## rhombohedral GaF3(10-14)/rhombohedral BaSnF6(01-12) stack
r2SCAN+rVV10 with HSE06 band edges results
valence offset (film less substrate): -0.48 eV
conduction offset (film less substrate): -0.47 eV

## I41/amd Zr9S2(101) on P42/mnm MgSb2O6(101)
r2SCAN+rVV10 with HSE06 band edges results
remark: this method failed a lab check: a barrier's change between two metals on one substrate
electron barrier: -0.26 eV
hole barrier: 3.53 eV

## P4/nmm ZrSiSe(001) on Pmn21 Cu2ZnSiS4(010)
r2SCAN+rVV10 results
shortest distance across: 3.41 Å
interface dipole: 0.18 eV

## Pbcn W2C(101) on Pmn21 Cu3AsS4(010)
r2SCAN+rVV10 results
remark: this method failed a lab check: work of separation
work of separation: 3.37 J/m²

## α-GaGeTe(0001)/orthorhombic GeS(001) stack
r2SCAN+rVV10 with HSE06 band edges results
valence offset (film less substrate): 0.24 eV
conduction offset (film less substrate): -0.65 eV

## h-YInO3(11-20)/trigonal ZrS2(0001) stack
r2SCAN+rVV10 with HSE06 band edges results
valence offset (film less substrate): -0.25 eV
conduction offset (film less substrate): 1.65 eV

## Si(111) with an Er3Si5 overlayer, with interfacial Sr
r2SCAN with HSE06 band edges results
remark: this method failed its lab check; 4f levels left out
electron barrier: 0.38 eV
hole barrier: 0.74 eV

## hexagonal LiO(0001) covered by L12 VIr3(111)
r2SCAN+rVV10 results
shortest distance across: 2.60 Å
interface dipole: 2.46 eV

## orthorhombic InOF(100) covered by cubic GaAs(110)
r2SCAN+rVV10 results
work of separation: 1.09 J/m²
shortest distance across: 1.88 Å
interface dipole: -1.13 eV

## Nb3Sb on Ge(110)
DFT-r2SCAN results
interface energy: 0.68 J/m²

## orthorhombic YGe3(021) covered by tetragonal Zr5Te4(110)
r2SCAN+rVV10 results
work of separation: 1.07 J/m²
shortest distance across: 2.57 Å
contact potential: -0.91 eV

## a-ZrO2 with a crystalline HfAlN2 metal gate, interfacial oxygen 2 nm⁻²
DFT-r2SCAN results
remark: a learned potential made the glass; this method failed its lab check
effective work function: 3.632 eV

## tetragonal CuAlSe2(110)/rhombohedral InSe(0001) stack
r2SCAN+rVV10 with HSE06 band edges results
valence offset (film less substrate): -0.46 eV
conduction offset (film less substrate): 0.73 eV

## cubic GaN(110) covered by tetragonal CdAs2(100)
r2SCAN+rVV10 results
work of separation: 1.00 J/m²
shortest distance across: 2.20 Å
interface dipole: -0.40 eV

## ZnO(0001) with a Ni2P overlayer
DFT-r2SCAN results
interface energy: 1.09 J/m²

## P42/nmc HfO2(100) on Ima2 Ca2Al2O5(010)
r2SCAN+rVV10 with HSE06 band edges results
valence offset (film less substrate): -0.21 eV
conduction offset (film less substrate): 0.81 eV